Simulation summary

Compound & Symmetry & System & Theory & Remark & Result \\
\hline
Ir4In3Pb3 & P2/m & - & rMS-RPBEl & - & calculated band gap 0.00 eV \\
Cs4CdZnSn2 & C2/m & - & DFT (r2SCAN) & - & m_e* 0.63 m0 \\
1T''-VTe2 & C2/m, No. 12 & - & rev-vdW-DF2 & - & unit cell dimension a 14.30 Å; lattice parameter b 3.570 Å; c-axis length 9.121 Å; density 7.005 g/cc; average nearest-neighbor distance 2.630 Å; cell angle beta (conventional cell) 110.7 ° \\
AgNi6Au & P4/mmm, No. 123 & - & PET-OMat-S (machine-learned potential) & - & second-order elastic constant C44 96.09 GPa; ν_VRH 0.330; longitudinal acoustic velocity (polycrystalline average) 4.940 km/s; speed of sound (shear waves, polycrystal) 2.489 km/s; elastic-constant Debye temperature T_D 358.3 K \\
Mo4Ag & I4/m, No. 87 & - & HISS & - & calculated band gap 0.00 eV \\
SrRh4P3 & P4/mmm, No. 123 & - & MS-PBEl & - & volume per atom 16.7 Å³ per atom \\
La3Fe2N6 & I4/mmm & on the lattice of La3V2N6 & SOGGA & - & net spin moment 0.48 μB/atom \\
In3AuAl3Ge2 & P-62m, No. 189 & - & WC & doubtful & DOS within ~0.2 eV of E_F 0.370 states/eV per atom \\
ordered Zn0.25Hg0.75P2 & C2/m, No. 12 & -0.75% biaxial strain in the (100) plane & rev-vdW-DF2 & - & DOS within ~0.4 eV of E_F 0.189 states/eV per atom \\
Sr2TiNbO6 & C2/m & - & SOGGA & - & volume per atom 12.3 Å³ per atom \\
C2H6Zn & P21/c & - & rVV10 & doubtful & orientationally averaged effective hole mass (harmonic average) 2.079 m0 \\
MnCo5Ga2 & I4/mmm, No. 139 & -2% biaxial strain in the (110) plane & PBEsol+DMFT & - & largest screened d-shell local moment in the paramagnetic phase 3.219 μB; maximum instantaneous local moment of a d shell 3.455 μB \\
In2Se & C2/m, No. 12 & +2.4% biaxial strain in the (100) plane & WC & - & DOS within ~0.2 eV of E_F 0.144 states/eV per atom \\
Pb2SiGe2 & Cm, No. 8 & - & DFT (r2SCAN) & - & unit cell dimension a 22.67 Å; lattice parameter b 4.231 Å; c-axis length 6.216 Å; density 6.791 g/cc; average nearest-neighbor distance 2.541 Å; cell angle beta (conventional cell) 105.4 ° \\
Sr2CuPd3P4 & P-4m2, No. 115 & +3% biaxial strain in the (001) plane & DFT (r2SCAN) & - & volume per atom 18.5 Å³ per atom \\
Na2MgZrSeS3 & Pm, No. 6 & - & DFT (LDA) & - & orientationally averaged effective hole mass (harmonic average) 0.586 m0 \\